First-principles data

Formula, System, Functional, Remark, Result
Si–N bond cleavage in SiF₃-N(CH₃)₂ (a cluster model of SiCN) by F⁻ in aqueous solution, "3 additional explicit water molecules, 1 M etchant, associative mechanism", PBE0-D3(BJ)/SMD//B3LYP-D4, "this method missed its lab check; rough, as its top isn't a saddle; ωB97M-V's Si-N barriers are far below those from measured etch rates", "Gibbs energy barrier at 25 °C (largest rise from the reactants or any minimum reached first) 42.1 kJ/mol; log10 of the Eyring rate per bond in s⁻¹ (25 °C, 1 mol/L of etchant) 5.4"
aqueous Si-O bond cleavage by H₃PO₄ in the silylated oxide or low-k film cluster model SiH(CH₃)₂-OSiH₃, "adduct-free direct pathway, 1 M etchant, 3 added explicit waters", LC-ωPBE-D3(BJ)/SMD//B3LYP-D4, this method missed its lab check, "Gibbs energy barrier at 25 °C (largest rise from the reactants or any minimum reached first) 86.6 kJ/mol; log10 of the Eyring rate per bond in s⁻¹ (25 °C, 1 mol/L of etchant) -2.4"
the aqueous cleavage of the Sc-N bond of ScCl2(H2O)-NHSc(OH)2(H2O) (a cluster model of ScN) by acid hydrolysis with H3O⁺, "3 further explicit waters, etchant at 1 mol/L, hydrolysis", ωB97M-V/SMD//B3LYP-D4, "this method missed its lab check; the metal has fewer neighbors than in many solids, so may react far more easily than its film; the metal may hold too few waters; ωB97M-V's barriers on metals are below measured ones; forms with a further bridge, which can be much lower, were left out", "Gibbs energy barrier at 25 °C (largest rise from the reactants or any minimum reached first) 67.3 kJ/mol; log10 of the Eyring rate per bond in s⁻¹ (25 °C, 1 mol/L of etchant) 1.0"
hydrolytic cleavage of the indium–arsenic bond of the InAs model compound In(OH)₂(H₂O)-AsH₂ by H2O in an aqueous medium, "no added explicit waters, c(etchant) = 1 mol dm⁻³, via hydrolysis", LC-ωPBE-D3(BJ)/SMD//B3LYP-D4, "this method missed its lab check; the metal has fewer neighbors than in many solids, so may react far more easily than its film; the metal may hold too few waters; ωB97M-V's barriers on metals are below measured ones", "Gibbs energy barrier at 25 °C (largest rise from the reactants or any minimum reached first) 100.5 kJ/mol; log10 of the Eyring rate per bond in s⁻¹ (25 °C, in pure water) -4.8"
hydrolytic cleavage of the silicon–oxygen bond of the SiO₂ model compound SiF₃-OSi(OH)₃ by H2O in an aqueous medium, "in neat water with 4 additional explicit waters, associative route", ωB97M-V/C-PCM//B3LYP-D4, this method missed its lab check, "Gibbs energy barrier at 25 °C (largest rise from the reactants or any minimum reached first) 40.8 kJ/mol; log10 of the Eyring rate per bond in s⁻¹ (25 °C, in pure water) 5.6"
Si-Si bond cleavage in Si(NH₂)₃-SiH₃ by HF₂⁻ in aqueous solution (Si-rich SiN_x cluster model), "3 additional explicit water molecules, 1 M etchant, associative mechanism", DLPNO-CCSD(T)/CBS//B3LYP-D4 plus ωB97M-V/SMD solvation, "this method missed its lab check; probably overstates the barrier, as another protonated group would leave first; a lower path may exist", "Gibbs energy barrier at 25 °C (largest rise from the reactants or any minimum reached first) 70.4 kJ/mol; log10 of the Eyring rate per bond in s⁻¹ (25 °C, 1 mol/L of etchant) 0.5"
the aqueous cleavage of the B-O bond of B(OH)2-OSi(OH)3 (a cluster model of borosilicate glass) by OH⁻, "2 further explicit waters, etchant at 1 mol/L, associative path", DLPNO-CCSD(T)/CBS//B3LYP-D4 plus ωB97M-V/SMD solvation, this method missed its lab check, "Gibbs energy barrier at 25 °C (largest rise from the reactants or any minimum reached first) 51.8 kJ/mol; log10 of the Eyring rate per bond in s⁻¹ (25 °C, 1 mol/L of etchant) 3.7"
the aqueous cleavage of the Si-Si bond of SiH(SiH3)2-SiH3 (a cluster model of silicon) by OH⁻, "1 further explicit water, etchant at 1 mol/L, associative path", DLPNO-CCSD(T)/CBS//B3LYP-D4 plus ωB97M-V/SMD solvation, this method missed its lab check; with so few waters the barrier may be far off, "Gibbs energy barrier at 25 °C (largest rise from the reactants or any minimum reached first) 39.9 kJ/mol; log10 of the Eyring rate per bond in s⁻¹ (25 °C, 1 mol/L of etchant) 5.8"
"aqueous-phase rupture of the Si–H bond of SiH₃-H by the HF₂⁻ anion, with the NH₄⁺ cation", "3 extra explicit H2O, [preassociated etchant] = 1 M, associative mechanism", PBE0-D3(BJ)/SMD//B3LYP-D4, this method missed its lab check, "Gibbs energy barrier at 25 °C (largest rise from the reactants or any minimum reached first) 68.0 kJ/mol; log10 of the Eyring rate per bond in s⁻¹ (25 °C, 1 mol/L of preassociated etchant) 0.9"
aqueous-phase oxidation of Ge(SiH₃)(OH)₂-SiH₃ (a cluster representing SiGe) at the Ge-Si bond by the HO₂⁻ ion, "reactants plus 2 explicit H2O, etchant conc. 1 M, multistep oxidative route", PBE0-D3(BJ)/SMD//B3LYP-D4, this method missed its lab check; ωB97M-V's barriers for Ge and SiGe are far above those from measured etch rates, "Gibbs energy barrier at 25 °C (largest rise from the reactants or any minimum reached first, even off the path) 45.0 kJ/mol; log10 of the Eyring rate per bond in s⁻¹ (25 °C, 1 mol/L of etchant) 4.9"
the aqueous cleavage of the Ge-Si bond of Ge(SiH3)2(OH)-SiH3 (a cluster model of SiGe) by NH2O⁻, "3 further explicit waters, etchant at 1 mol/L, associative path", LC-ωPBE-D3(BJ)/SMD//B3LYP-D4, this method missed its lab check; ωB97M-V's barriers for Ge and SiGe are far above those from measured etch rates, "Gibbs energy barrier at 25 °C (largest rise from the reactants or any minimum reached first) 103.7 kJ/mol; log10 of the Eyring rate per bond in s⁻¹ (25 °C, 1 mol/L of etchant) -5.4"
Ge-Ge scission by HF₂⁻(aq) (Ge model cluster: Ge(OH)F₂-GeH₃), "3 additional explicit water molecules, 1 M etchant, associative pathway, not the lowest path found", r2SCAN-D4/SMD//B3LYP-D4, "this method missed its lab check; rough, as a constrained structure stands in for a saddle; ωB97M-V's barriers for Ge and SiGe are far above those from measured etch rates", Gibbs energy barrier at 25 °C (largest rise from the reactants or any minimum reached first) 121.8 kJ/mol
the aqueous oxidation of the Si-Ge bond of SiF3-Ge(GeH3)3 (a cluster model of SiGe) by H2O2, "3 further explicit waters, etchant at 1 mol/L, multistep oxidation", r2SCAN-D4/SMD//B3LYP-D4, this method missed its lab check; ωB97M-V's barriers for Ge and SiGe are far above those from measured etch rates, "Gibbs energy barrier at 25 °C (largest rise from the reactants or any minimum reached first) 28.4 kJ/mol; log10 of the Eyring rate per bond in s⁻¹ (25 °C, 1 mol/L of etchant) 7.8"
the aqueous cleavage of the Si-O bond of Si(OSiH3)F2-OSiH3 (a cluster model of SiO2) by water, "no further explicit waters, etchant at 1 mol/L, an alternative to the lowest path found, associative path", ωB97M-V/C-PCM//B3LYP-D4, this method missed its lab check, Gibbs energy barrier at 25 °C (largest rise from the reactants or any minimum reached first) 126.8 kJ/mol
Ti–O bond cleavage in Ti(OH)₃-OTi(OH)₃ (a cluster model of TiO₂) by F⁻ in aqueous solution, "2 additional explicit waters, etchant concentration 1 mol/L, via initial coordination of the entering group to the metal", LC-ωPBE-D3(BJ)/SMD//B3LYP-D4, "this method missed its lab check; the metal has fewer neighbors than in many solids, so may react far more easily than its film; the metal may hold too few waters; ωB97M-V's barriers on metals are below measured ones; forms with a further bridge, which can be much lower, were left out", "Gibbs energy barrier at 25 °C (largest rise from the reactants or any minimum reached first) 40.9 kJ/mol; log10 of the Eyring rate per bond in s⁻¹ (25 °C, 1 mol/L of etchant) 5.6"
"aqueous reaction Si(NH₂)₂(OH)-NH₂ + HF + H₃PO₄ (Si–N cleavage, silicon nitride cluster model)", "3 extra explicit H2O, [preassociated etchant] = 1 M, associative mechanism", r2SCAN-D4/SMD//B3LYP-D4, this method missed its lab check; ωB97M-V's Si-N barriers are far below those from measured etch rates, "Gibbs energy barrier at 25 °C (largest rise from the reactants or any minimum reached first, even off the path) 41.9 kJ/mol; log10 of the Eyring rate per bond in s⁻¹ (25 °C, 1 mol/L of preassociated etchant) 5.4"
aqueous oxidation of the Si-H bond of SiH(GeH₃)₂-H (a SiGe cluster model) by H₂O₂ with NH₃, "microsolvated by 3 additional waters, 1 M etchant with its components preassociated, oxidation via a stepwise route", PBE0-D3(BJ)/SMD//B3LYP-D4, this method missed its lab check, "Gibbs energy barrier at 25 °C (largest rise from the reactants or any minimum reached first) 100.4 kJ/mol; log10 of the Eyring rate per bond in s⁻¹ (25 °C, 1 mol/L of preassociated etchant) -4.8"
the aqueous oxidation of the Si-Si bond of Si(SiH3)2F-SiH3 (a cluster model of silicon) by ClO⁻, "3 further explicit waters, etchant at 1 mol/L, an alternative to the lowest path found, multistep oxidation", LC-ωPBE-D3(BJ)/SMD//B3LYP-D4, "this method missed its lab check; rough, as a constrained structure stands in for a saddle; only the oxidant's O transfer was searched, and its Cl transfer may be much faster", Gibbs energy barrier at 25 °C (largest rise from the reactants or any minimum reached first) 56.3 kJ/mol
In–As oxidation by H₂O₂(aq) in InAs modeled as the In(OH)₂(H₂O)-AsH₂ cluster, "microsolvated by 2 additional H2O, etchant at 1 M, multistep oxidative route, not the lowest identified", ωB97M-V/C-PCM//B3LYP-D4, "this method missed its lab check; probably too high, as this functional overestimates saddles with a long O-O bond; the metal has fewer neighbors than in many solids, so may react far more easily than its film; the metal may hold too few waters; ωB97M-V's barriers on metals are below measured ones", Gibbs energy barrier at 25 °C (largest rise from the reactants or any minimum reached first) 135.4 kJ/mol
splitting of GeH(SiH₃)₂-SiH₃ (model cluster for SiGe) at its Ge–Si bond by the OH⁻ anion together with the N(CH₃)₄⁺ cation in aqueous medium, "associative route in 1 M pre-associated etchant with 3 extra explicit solvent waters, an alternative to the lowest-lying route located", ωB97M-V/SMD//B3LYP-D4, this method missed its lab check; the vibrations don't confirm a saddle; ωB97M-V's barriers for Ge and SiGe are far above those from measured etch rates, Gibbs energy barrier at 25 °C (largest rise from the reactants or any minimum reached first) 119.3 kJ/mol
the aqueous oxidation of the Si-As bond of SiH2(OH)-AsH2 (a cluster model of arsenic-doped silicon) by ClO⁻, "3 further explicit waters, etchant at 1 mol/L, one-step oxidation", PBE0-D3(BJ)/SMD//B3LYP-D4, "this method missed its lab check; only the oxidant's O transfer was searched, and its Cl transfer may be much faster", "Gibbs energy barrier at 25 °C (largest rise from the reactants or any minimum reached first) 38.6 kJ/mol; log10 of the Eyring rate per bond in s⁻¹ (25 °C, 1 mol/L of etchant) 6.0"
Sn–O bond cleavage in Sn(CH₃)(OH)₂-OSn(OH)₂CH₃ (tin-oxo photoresist cluster model) by NH₃ in aqueous solution, "3 additional explicit waters, etchant concentration 1 mol/L, via initial coordination of the entering group to the metal", r2SCAN-D4/SMD//B3LYP-D4, "this method missed its lab check; the metal has fewer neighbors than in many solids, so may react far more easily than its film; the metal may hold too few waters; ωB97M-V's barriers on metals are below measured ones; forms with a further bridge, which can be much lower, were left out", "Gibbs energy barrier at 25 °C (largest rise from the reactants or any minimum reached first) 28.1 kJ/mol; log10 of the Eyring rate per bond in s⁻¹ (25 °C, 1 mol/L of etchant) 7.9"
Si–Si bond rupture in aqueous medium with NH₂O⁻ as the etching species (silicon represented by the cluster SiH(SiH₃)F–SiH₃), "3 additional explicit water molecules, 1 M etchant, associative pathway, not the lowest path found", ωB97M-V/SMD//B3LYP-D4, "this method missed its lab check; rough, as a constrained structure stands in for a saddle", Gibbs energy barrier at 25 °C (largest rise from the reactants or any minimum reached first) 61.0 kJ/mol
the aqueous cleavage of the Si-N bond of Si(OH)F2-NHSiH3 (a cluster model of silicon nitride) by HF with H3PO4, "3 further explicit waters, etchant at 1 mol/L, its parts already together, associative path", ωB97M-V/C-PCM//B3LYP-D4, this method missed its lab check; ωB97M-V's Si-N barriers are far below those from measured etch rates, "Gibbs energy barrier at 25 °C (largest rise from the reactants or any minimum reached first) 51.2 kJ/mol; log10 of the Eyring rate per bond in s⁻¹ (25 °C, 1 mol/L of preassociated etchant) 3.8"
HF-assisted oxidation by H₂O₂ in water of the Si-Ge bond in a Si(OH)₃-GeH₃ cluster representing SiGe, "microsolvated by 3 additional waters, 1 M etchant with its components preassociated, oxidation via a stepwise route", PBE0-D3(BJ)/SMD//B3LYP-D4, this method missed its lab check; ωB97M-V's barriers for Ge and SiGe are far above those from measured etch rates, "Gibbs energy barrier at 25 °C (largest rise from the reactants or any minimum reached first) 80.0 kJ/mol; log10 of the Eyring rate per bond in s⁻¹ (25 °C, 1 mol/L of preassociated etchant) -1.2"
aqueous-phase scission of the silicon–oxygen bond in Si(OSiH₃)(OH)₂-OSiH₃ (a molecular model for SiO₂) by the HF₂⁻ ion, "4 additional explicit water molecules, 1 M etchant, associative mechanism", LC-ωPBE-D3(BJ)/SMD//B3LYP-D4, this method missed its lab check, "Gibbs energy barrier at 25 °C (largest rise from the reactants or any minimum reached first) 51.9 kJ/mol; log10 of the Eyring rate per bond in s⁻¹ (25 °C, 1 mol/L of etchant) 3.7"
"cleavage of the Si–O bond of Si(OSiH₃)(CH₃)₂–OSiH₃, a molecular model of a low-κ organosilicate dielectric, by HF together with HCl in water", "3 extra explicit H2O, [preassociated etchant] = 1 M, associative mechanism", r2SCAN-D4/SMD//B3LYP-D4, this method missed its lab check, "Gibbs energy barrier at 25 °C (largest rise from the reactants or any minimum reached first) 77.7 kJ/mol; log10 of the Eyring rate per bond in s⁻¹ (25 °C, 1 mol/L of preassociated etchant) -0.8"
the aqueous cleavage of the B-O bond of B(OH)2-OSi(OH)3 (a cluster model of borosilicate glass) by HF, "no further explicit waters, etchant at 1 mol/L, associative path", LC-ωPBE-D3(BJ)/SMD//B3LYP-D4, this method missed its lab check, "Gibbs energy barrier at 25 °C (largest rise from the reactants or any minimum reached first) 98.8 kJ/mol; log10 of the Eyring rate per bond in s⁻¹ (25 °C, 1 mol/L of etchant) -4.5"
the aqueous cleavage of the Si-N bond of Si(CH3)(NH2)2-NHSiH3 (a cluster model of SiCN) by HF2⁻ with NH4⁺, "3 further explicit waters, etchant at 1 mol/L, its parts already together, an alternative to the lowest path found, associative path", ωB97M-V/C-PCM//B3LYP-D4, this method missed its lab check; ωB97M-V's Si-N barriers are far below those from measured etch rates, Gibbs energy barrier at 25 °C (largest rise from the reactants or any minimum reached first) 56.6 kJ/mol
Si–Ge oxidation by H₂O₂(aq) in SiGe modeled as the SiH₂(GeH₃)-GeH₃ cluster, "concerted oxidation pathway, an alternative to the lowest one located, 6 additional explicit waters, etchant concentration 1 mol/L", LC-ωPBE-D3(BJ)/SMD//B3LYP-D4, this method missed its lab check; a structure keeps a stray imaginary mode; ωB97M-V's barriers for Ge and SiGe are far above those from measured etch rates, Gibbs energy barrier at 25 °C (largest rise from the reactants or any minimum reached first) 153.1 kJ/mol
aqueous Si-Si bond oxidation reaction Si(OH)₃-SiH₂SiH₃ + H₂O₂ (cluster model of silicon), "reactants plus 3 explicit H2O, etchant conc. 1 M, multistep oxidative route", LC-ωPBE-D3(BJ)/SMD//B3LYP-D4, this method missed its lab check, "Gibbs energy barrier at 25 °C (largest rise from the reactants or any minimum reached first) 130.5 kJ/mol; log10 of the Eyring rate per bond in s⁻¹ (25 °C, 1 mol/L of etchant) -10.1"
"H₃PO₄(aq) cleavage of Si-O in Si(CH₂CH₂CF₃)(OH)₂-OSiH₃, a model cluster for a low-k film or a monolayer of silane", "1 M etchant plus 3 more explicit water molecules, associative channel, second alternative to the lowest channel identified", LC-ωPBE-D3(BJ)/SMD//B3LYP-D4, this method missed its lab check, Gibbs energy barrier at 25 °C (largest rise from the reactants or any minimum reached first) 82.2 kJ/mol